* TiCuCsTe3 (space group Cmcm, #63): a learned potential, on slabs that it relaxed and DFT didn't area-weighted surface energy of the Wulff shape (MLIP-relaxed slabs, no DFT relaxation) 0.38 J m⁻², Wulff area fraction of the main facet family from slabs relaxed with a machine-learning potential but not with DFT 21 %, flatness of the equilibrium crystal shape from slabs relaxed with a machine-learning potential rather than DFT 1.1, elongation of the Wulff polyhedron based on surface slabs relaxed by a machine-learned force field instead of DFT 1.04, sphericity Ψ of the Wulff construction from slabs optimized with a machine-learned interatomic potential and not with DFT 0.94
* MnNiKSbO6 (space group P6322, #182): a learned potential, on slabs that it relaxed and DFT didn't area-weighted surface energy of the Wulff shape (MLIP-relaxed slabs, no DFT relaxation) 0.77 J m⁻², Wulff area fraction of the main facet family from slabs relaxed with a machine-learning potential but not with DFT 46 %, flatness of the equilibrium crystal shape from slabs relaxed with a machine-learning potential rather than DFT 2.2, elongation of the Wulff polyhedron based on surface slabs relaxed by a machine-learned force field instead of DFT 1, sphericity Ψ of the Wulff construction from slabs optimized with a machine-learned interatomic potential and not with DFT 0.84
* Ni6SiTe2 (space group I4mm, #107): a learned potential, on slabs that it relaxed and DFT didn't area-weighted surface energy of the Wulff shape (MLIP-relaxed slabs, no DFT relaxation) 0.93 J m⁻², Wulff area fraction of the main facet family from slabs relaxed with a machine-learning potential but not with DFT 53 %, flatness of the equilibrium crystal shape from slabs relaxed with a machine-learning potential rather than DFT 2.3, elongation of the Wulff polyhedron based on surface slabs relaxed by a machine-learned force field instead of DFT 1, sphericity Ψ of the Wulff construction from slabs optimized with a machine-learned interatomic potential and not with DFT 0.81
* YCu2O4 (space group C2/c): a learned potential, on slabs that it relaxed and DFT didn't area-weighted surface energy of the Wulff shape (MLIP-relaxed slabs, no DFT relaxation) 1.65 J m⁻², Wulff area fraction of the main facet family from slabs relaxed with a machine-learning potential but not with DFT 26 %, flatness of the equilibrium crystal shape from slabs relaxed with a machine-learning potential rather than DFT 1.03, elongation of the Wulff polyhedron based on surface slabs relaxed by a machine-learned force field instead of DFT 1.1, sphericity Ψ of the Wulff construction from slabs optimized with a machine-learned interatomic potential and not with DFT 0.94